First-principles data

rev-vdW-DF2 gives CHNC(CH3)NC adsorbed on Ir(111) a d(C_ads–Ir_surf), shortest of 2.03 Å, a d(N_ads–Ir_surf), shortest of 1.99 Å, a r_max(C–N), adsorbate-internal bonds of 1.38 Å and a C–C bond distance in the adsorbate of 1.49 Å.